[LDA] CrPCl (space group P-6m2), at 4 GPa: density of states within about 0.2 eV of the Fermi energy = 0.839 states/eV per atom, spin polarization around the Fermi energy = 47.79 %, largest on-site spin moment = 3.621 μ_B